Relaxed structures from a DFT study of these cases:
- a (001) superlattice of perovskite BaTiO3 and BaSnO3; 3 and 1 cation planes in turn, stress-free
- perovskite BaSnO3; stress-free

They can include metastable forms, forms that only their symmetry keeps from distorting, and reference structures, such as a clean host or a free molecule. Many lattices were held, and may come from another functional. Learned potentials proposed many of the starting structures, and made any amorphous part.

A crystal, started in the perovskite structure (8 Ba, 24 O, 2 Sn and 6 Ti atoms), loosely relaxed in PBEsol with the lattice free:
40
Lattice="4.0613 4.0516 -0.0007 4.0551 -4.0454 0.0008 -0.0003 0.0029 -15.9274" pbc="T T T"
Ba 4.047 -0.017 -15.859
Ba 4.05 4.032 -15.859
O 2.066 -1.996 -15.836
O 2.069 2.053 -15.837
O 4.139 -2.004 -13.889
O 2.058 0.07 -13.889
O 6.116 0.073 -13.889
Ti 1.936 1.926 -13.89
Ti 5.994 1.929 -13.89
O 4.142 2.045 -13.889
O 2.076 -1.987 -11.929
Ba 4.021 -0.039 -11.929
O 2.079 2.062 -11.929
Ba 4.024 4.009 -11.93
O 4.14 -2.002 -9.966
O 2.054 0.069 -9.969
O 6.112 0.072 -9.969
Ti 1.93 1.928 -9.968
Ti 5.988 1.931 -9.968
O 4.143 2.046 -9.966
O 2.078 -2.017 -8.005
Ba 4.018 0.005 -8.004
Ba 8.076 0.008 -8.004
O 2.081 2.031 -8.005
O 4.141 -2.037 -6.045
Ti 1.933 -1.925 -6.043
Ti 5.991 -1.922 -6.043
O 2.057 -0.058 -6.042
O 6.116 -0.055 -6.042
O 4.144 2.011 -6.045
Ba 4.044 -4.021 -4.074
O 2.066 -2.041 -4.096
Ba 4.047 0.028 -4.074
O 2.069 2.008 -4.097
Sn 2.04 -2.021 -2.002
O 4.072 -2.019 -2.002
O 2.04 0.004 -2.003
O 6.098 0.007 -2.002
Sn 2.043 2.028 -2.003
O 4.075 2.029 -2.003

A crystal, started in the perovskite structure (Ba4SnTi3O12), loosely relaxed in PBEsol with the lattice free:
{"group": "Cm", "cell": {"a": 5.742, "b": 5.716, "c": 15.938, "beta": 90.03}, "sites": [["Ba", "2a", 0.005, 0, 0.9949], ["Ba", "2a", 0.4875, 0.5, 0.5018], ["Ba", "2a", 0.4931, 0.5, 0.255], ["Ba", "2a", 0.499, 0.5, 0.7482], ["O", "2a", 0.0048, 0.5, 0.2565], ["O", "2a", 0.0073, 0.5, 0.5017], ["O", "2a", 0.4941, 0, 0.9936], ["O", "2a", 0.4997, 0, 0.7481], ["O", "4b", 0.2387, 0.2554, 0.8713], ["O", "4b", 0.2492, 0.2499, 0.125], ["O", "4b", 0.2592, 0.2438, 0.3787], ["O", "4b", 0.2595, 0.244, 0.6249], ["Sn", "2a", 0.4992, 0, 0.125], ["Ti", "2a", 0.0236, 0.5, 0.8714], ["Ti", "2a", 0.4732, 0, 0.3786], ["Ti", "2a", 0.4736, 0, 0.6248]]}

A crystal, started in the perovskite structure (Ba4SnTi3O12), relaxed in PBEsol with the lattice free:
{"group": "Amm2", "cell": {"a": 15.916, "b": 5.723, "c": 5.75}, "sites": [["Ba", "4c", 0.1232, 0, 0.0115], ["Ba", "4c", 0.37, 0, 0.0052], ["O", "4c", 0.1232, 0, 0.4905], ["O", "4c", 0.3685, 0, 0.4927], ["O", "4d", 0, 0.243, 0.7394], ["O", "4e", 0.5, 0.2495, 0.749], ["O", "8f", 0.2463, 0.2435, 0.7389], ["Sn", "2b", 0.5, 0, 0.4992], ["Ti", "2a", 0, 0, 0.5268], ["Ti", "4c", 0.2462, 0, 0.5255]]}

A crystal, started in the perovskite structure (Ba4SnTi3O12), relaxed in r2SCAN+rVV10 with the lattice free:
{"group": "Amm2", "cell": {"a": 15.957, "b": 5.738, "c": 5.764}, "sites": [["Ba", "4c", 0.1233, 0, 0.0105], ["Ba", "4c", 0.3705, 0, 0.0047], ["O", "4c", 0.1233, 0, 0.4912], ["O", "4c", 0.3691, 0, 0.4936], ["O", "4d", 0, 0.2423, 0.739], ["O", "4e", 0.5, 0.2494, 0.7494], ["O", "8f", 0.2466, 0.2428, 0.7386], ["Sn", "2b", 0.5, 0, 0.4994], ["Ti", "2a", 0, 0, 0.5269], ["Ti", "4c", 0.2466, 0, 0.5258]]}

A crystal, started in the perovskite structure (Ba4SnTi3O12), relaxed in LDA with the lattice free:
{"group": "Amm2", "cell": {"a": 15.815, "b": 5.658, "c": 5.674}, "sites": [["Ba", "4c", 0.1231, 0, 0.0093], ["Ba", "4c", 0.3697, 0, 0.0041], ["O", "4c", 0.1232, 0, 0.4922], ["O", "4c", 0.3685, 0, 0.4943], ["O", "4d", 0, 0.2448, 0.7414], ["O", "4e", 0.5, 0.2495, 0.7493], ["O", "8f", 0.2463, 0.2453, 0.741], ["Sn", "2b", 0.5, 0, 0.4993], ["Ti", "2a", 0, 0, 0.5226], ["Ti", "4c", 0.2463, 0, 0.5211]]}
